Computed values

[harmonic transition-state theory on rev-vdW-DF2] reaction Mo(CH2CHCH2)Cp(CO)2* → Mo(CH2CHCH2)Cp(CO)* + CO* on Mo(321) precovered with 6.6 CO per nm², surface cell area 1.67 nm² (remark: this method missed its lab check on clean surfaces' barriers; the saddle has no imaginary mode on a rigid slab; any barrier to entering the layer is left out; the saddle is mainly another motion than the bond's breaking; may be too fast, as any rise to the separated fragments isn't counted): log10 of the reaction probability per collision from the gas (300 °C, if the layer doesn't block it) = 0.0
[harmonic transition-state theory on optB88-vdW//rev-vdW-DF2] the reaction WOCl4* → WCl4* + O* on Si-terminated tetragonal WSi2(112) precovered with 6.4 Cl per nm², 1.24 nm² cell (remark: the same calculation in rev-vdW-DF2 missed its lab check on clean surfaces' barriers; the layer has a lower arrangement that the search missed; the saddle has no imaginary mode on a rigid slab; the surface itself rearranges; the layer rearranges into a higher form than its reference, and a lower one may exist; may include a further rebuilding of the surface; DFT didn't follow the whole path; the saddle is mainly another motion than the bond's breaking; may be too fast, as any rise to the separated fragments isn't counted): log10 of the reaction probability per collision from the gas (300 °C, if the layer doesn't block it) = -13.4